clean, atomically flat fcc Cu(111), primitive 2D unit cell of the surface; r²SCAN; relaxation of the top interlayer spacing (negative if it contracts): -1.1 %
bixbyite Y2O3(111) after fluorination to 3.1 bridging F atoms per nm², etch step HBr(g) → Br (on 3 Y) + H (on 1 O) (HBr splitting its H-Br bond, starting over Y and O), 1.94 nm² surface cell; rev-vdW-DF2//r2SCAN+rVV10 (remark: not checked against measurements); reaction energy (from the separated reactants to the product): -2.60 eV
gaseous [TaF5]2, name: tantalum pentafluoride dimer; ωB97M-V//ωB97X-D3(BJ); change in the cation's energy on relaxing from the neutral's geometry: -1.98 eV; change in the anion's energy on relaxing from the neutral's geometry: -0.89 eV
In-Ga-O in the amorphous phase (In:Ga at. ratio 1:1), O atom (bonded to 2 In and 1 Ga; 2.35 Å from the defect) at interstitial H (charge +1; as a hydroxyl; nearest metals Ga at 2.5 Å, Ga at 2.6 Å, In at 2.7 Å, In at 3.0 Å and In at 3.0 Å); HSE06 on r2SCAN geometries (remark: such values missed their lab check; a learned potential made the glass); quadrupole coupling C_Q of ¹⁷O: 3.54 MHz
Si-O bond-breaking step in wet etching of borosilicate glass (cluster model Si(OH)3-OB(OH)3⁻) by aqueous HF2⁻, extra explicit waters: 3, etchant: 1 M, mechanism: associative; LC-ωPBE-D3(BJ)/SMD//B3LYP-D4 (remark: this method missed its lab check; continuum solvation is poor at so high a charge); Gibbs energy barrier at 25 °C (largest rise from the reactants or any minimum reached first): 63.9 kJ/mol; log10 of the Eyring rate per bond in s⁻¹ (25 °C, 1 mol/L of etchant): 1.6
B1-MgO/B1-CaO (110) superlattice, alternating 1 and 1 cation planes, zero stress; r2SCAN+rVV10 (remark: not checked against measurements); energy relative to 0.5 rock-salt MgO + 0.5 rock-salt CaO: 359.8 meV per formula unit
AuAl2 (purple gold) (No. 225), oxygen at an interstitial site; r²SCAN; relaxation volume (192-site supercell): 13.5 Å³; distance from the defect atom to the nearest Al atom: 1.73 Å; Bader charge of the O defect atom: -1.60 e
gas-phase reaction CHCCHCHCCH → CHCCCCCH + H2; rev-vdW-DF2//PBE0-D3(BJ) (remark: not checked against measurements); reaction enthalpy at 298 K: 136.4 kJ/mol
HBr-covered rutile TiO2(110) (3.5 HBr/nm², initially bare), removal of one surface atom as H2O(g), 1.15 nm² surface cell; HSE06//r2SCAN+rVV10 (remark: not checked against measurements; an upper bound; sensitive to the slab's thickness); removal energy (at the easiest site found, with any ligands taken from the surface): 1.99 eV
fluorinated beta-Ga2O3(010), 11.6 F/nm², reaction GaH* + F* + SiH4(g) → GaH2* + SiH3F(g) at a top Ga atom (originally bonded to 3 F and 2 O), 1.37 nm² surface cell; ωB97M-V//r2SCAN+rVV10 (remark: not checked against measurements; a state may be metastable; the surface is metastable, as it has a lower form); reaction energy of the ligand's uptake: 0.45 eV
single Ni atom on a freestanding h-BN sheet, one layer thick, with one B atom removed, at the top of the penetration barrier; r2SCAN+rVV10; distance from the sheet's mid-plane: 0.00 Å; Bader charge of Ni: 1.09 e; Hirshfeld moment of Ni: 0.76 μB; net spin moment: 1 μB; shortest Ni-N distance: 1.72 Å; deformation energy of the sheet: 0.82 eV
gas-phase reaction Ga(dmap) + H2O → Ga(OH) + Hdmap, dmap: 1-dimethylamino-2-propoxo; PBE0-D3(BJ) (remark: not checked against measurements); reaction enthalpy at 298 K: 31.5 kJ/mol; reaction entropy at 298 K and 1 bar: 22 J/(mol K)
the gas-phase ion-pair formation e⁻ + SnCl2(OtBu) → SnCl(OtBu)⁺ + Cl⁻ + e⁻; r2SCAN-D4//ωB97X-D3(BJ) (remark: not checked against measurements); thermochemical threshold energy at 0 K: 7.20 eV
α-quartz SiO2(0001) with 9.7 geminal silanols per nm², intact adsorbed TaCl5, coverage 0.70 per nm²; r2SCAN on r2SCAN+rVV10 geometries; shift of the vacuum level by the adsorbate (relative to the adsorbate-free surface): 0.22 eV
polar orthorhombic (Pca21) ZrO2 with Y on 12.5% of the cation sites and compensating vacancies on 3.12% of the O sites, (001) film, +2% biaxial strain, one Zr28Y4O62 SQS; r2SCAN+rVV10 (remark: not checked against measurements; a more distorted form of the stress-free polar phase is lower); mean static permittivity (at fixed strain): 27.0; static permittivity normal to the film (at fixed strain): 30.4; mean optical permittivity: 4.84; static permittivity along the long axis a (at fixed strain): 22.2; static permittivity along b (at fixed strain): 28.3; static permittivity along the polar axis c (at fixed strain): 30.4
Mo((CH3)3CN)2(N(CH3)2)N adsorbed on Mo/N-terminated β-Mo2N(001); r2SCAN+rVV10//rev-vdW-DF2 (remark: the same calculation in rev-vdW-DF2 missed its lab check; the program warned about an electronic state); formation energy (against Mo(s), CH4(g), NH3(g) and H2(g)): 4.43 eV
the gas-phase reaction Pb(NH2)2 → Pb(NH2) + NH2; r2SCAN-D4//PBE0-D3(BJ) (remark: not checked against measurements); bond dissociation enthalpy at 298 K: 243.3 kJ/mol
the aqueous cleavage of the Si-O bond of Si(OH)2F-OSi(OH)3 (a cluster model of SiO2) by HF, 3 further explicit waters, etchant at 1 mol/L, associative path; LC-ωPBE-D3(BJ)/SMD//B3LYP-D4 (remark: this method missed its lab check; the change with temperature is unreliable); log10 of the Eyring rate per bond in s⁻¹ (80 °C, 1 mol/L of etchant): 4.5
clean (100) face of silicon with p(2×2)-ordered buckled dimers, band of the symmetric N-C stretch of CH3 bonded to N (mixed with the rock of CH3 bonded to N; Si-N stretch of N bonded to two C and Si; one mode per cell) at the reacting site after the step SiMe3(NMe2) → SiMe3* + NMe2*, cell area 1.2 nm²; r2SCAN+rVV10 (remark: the product may have lower forms); mean length of the stretching bonds: 1.451 Å; Cartesian force constant between the bond's two atoms (along the bond): 20.6 eV/Å²; share of the named motion in the band: 40 %
single Sn-for-Si substitution in the top atomic layer of the Si-terminated (112) facet of tetragonal-phase WSi2; r2SCAN+rVV10 on rescaled rev-vdW-DF2 geometries (remark: the same calculation in rev-vdW-DF2 missed its lab check on pure metals); substitution energy (Sn taken from solid α-Sn, Si returned to solid Si): -0.48 eV; segregation energy (from the like site 4.4 Å deep, negative if this site is favored): -2.59 eV
reaction Sc(Me-amd)* → Sc* + Me-amd* on Al/Sc-terminated Al3Sc(111), Me-amd: N,N'-dimethylacetamidinate; r2SCAN+rVV10//rev-vdW-DF2 (remark: the same calculation in rev-vdW-DF2 missed its lab check); activation barrier from the adsorbed reactant: 2.05 eV
borophosphosilicate glass with three B and two P to 14 Si (modelled as Si28B6P4O75), one CO2 molecule, at one cell's bottleneck, in a ring of 4 Si, 1 B, 2 P and 7 O atoms, centred 1.7 Å from the nearest atom of the undisturbed glass, closest contact C to O 2.40 Å; transition-state theory on r2SCAN+rVV10 (remark: not checked against measurements; the glass is a bond-switching model; uncertain by an order of magnitude or more; a real film may be far more permeable); log10 of the permeability in mol/(m s Pa) (that cell's, dilute gas, 200 °C): -31.1; log10 of the permeability in mol/(m s Pa) (that cell's, dilute gas, 400 °C): -26.6; log10 of the permeability in mol/(m s Pa) (that cell's, dilute gas, 900 °C): -22.0
Ge (Fd-3m) with As on 0.463% of the Ge sites (2.0×10²⁰ cm⁻³), periodic array of neutral dopants, at the undoped r2SCAN lattice, no spin-orbit coupling, conduction band edge taken at L; LAK on r2SCAN geometries (remark: the same calculation in HSE06 missed its lab check; the sampled k-points may miss some valleys); rise of the absorption edge (undoped host with as many electrons in jellium): 0.168 eV; optical effective mass (undoped host with as many electrons in jellium): 0.151 m_e; unscreened plasma energy (undoped host with as many electrons in jellium): 1.36 eV
homogeneous gas reaction in which MoF6 and TiCl4 swap ligands to yield MoClF5 and TiCl3F; PBE0-D3(BJ)//ωB97X-D3(BJ) (ωB97X-V for some structures) (remark: not checked against measurements); transition-state enthalpy at 298 K (relative to the separated reactants, singlet path, step 1 of 2): 44.4 kJ/mol